Computed values

| formula | system | functional | remark | Se 3d XPS chemical shift relative to the defect-free host [eV] |
|---|---|---|---|---|
| cubic zinc selenide | vacancy–indium complex (V_Se–In_Zn), charge -1, atom: Se with 3 Zn at 2.44 to 2.45 Å and 1 In at 2.79 Å, 2.5 Å from the defect | PBEsol ΔSCF on r2SCAN geometries | such values missed their lab check, which had only other elements | -0.53 |